Formula	System	Functional	Remark	Result
reaction Ru(acac)2(CO)2* → Ru(acac)2(CO)* + CO* on Ru(0001) precovered with 5.7 NH per nm²	1.59 nm² cell, acac: acetylacetonate	harmonic transition-state theory on r2SCAN+rVV10//rev-vdW-DF2	the same calculation in rev-vdW-DF2 missed its lab check on clean surfaces' barriers; any barrier to entering the layer is left out; may be too fast, as any rise to the separated fragments isn't counted	log10 of the reactive sticking coefficient at 300 °C, neglecting site blocking by the layer 0.0
decomposition of HCOOH* to CHOH* + O* over Mo(110) in the presence of coadsorbed cyclopentadienyl (Cp) at 2.3 nm⁻²	1.75 nm² cell	harmonic transition-state theory on r2SCAN+rVV10//rev-vdW-DF2	the same calculation in rev-vdW-DF2 missed its lab check on clean surfaces' barriers; the barrier may be too high, as the path starts above the reactants' lowest state; any barrier to entering the layer is left out	log10 of the reactive sticking coefficient at 300 °C, neglecting site blocking by the layer 0.0
reaction Ir(EtCp)(cod)* → Ir(cyclo[C(CHCH3)CHCHCHCH])(cod)* + H* on Ir(111) precovered with 3.7 NH per nm²	1.61 nm² cell, cod: 1,5-cyclooctadiene	harmonic transition-state theory on r2SCAN+rVV10//rev-vdW-DF2	the same calculation in rev-vdW-DF2 missed its lab check on clean surfaces' barriers; the search may have missed a lower arrangement of the layer; any barrier to entering the layer is left out; may be too fast, as any rise to the separated fragments isn't counted	log10 of the reactive sticking coefficient at 300 °C, neglecting site blocking by the layer -0.1
reaction H2* → 2 H* on Si-terminated tetragonal MoSi2(112) precovered with 16.9 F per nm²	1.24 nm² cell	harmonic transition-state theory on r2SCAN+rVV10//rev-vdW-DF2	the same calculation in rev-vdW-DF2 missed its lab check on clean surfaces' barriers; the barrier may be too high, as the path starts above the reactants' lowest state; the surface itself rearranges; the layer rearranges into a higher form than its reference, and a lower one may exist; may include a further rebuilding of the surface; the saddle is mainly another motion than the bond's breaking	log10 of the reactive sticking coefficient at 300 °C, neglecting site blocking by the layer -12.3
reaction Rh(acac)(cod)* → Rh(CH3C(O)CHC(CH2)O)(cod)* + H* on Rh(111) precovered with 10.2 Si per nm²	1.57 nm² cell, acac: acetylacetonate, cod: 1,5-cyclooctadiene	harmonic transition-state theory on RPBE//rev-vdW-DF2	the barrier may be far too high, as the path may not begin at the reactant's lowest pose; only an estimate, as no saddle converged; may be too fast, as any rise to the separated fragments isn't counted	base-10 logarithm of the reactive sticking coefficient at 300 °C -7.6
reaction AlH3(N(CH3)3)* → AlH2(N(CH3)3)* + H* on Al-terminated θ-CuAl2(001) precovered with 2.2 dmap per nm²	1.83 nm² cell, dmap: 1-dimethylamino-2-propoxide	harmonic transition-state theory on RPBE//rev-vdW-DF2	the saddle has no imaginary mode on a rigid slab; the surface itself rearranges; may be too fast, as any rise to the separated fragments isn't counted	log10 of the reactive sticking coefficient at 300 °C, neglecting site blocking by the layer -15.7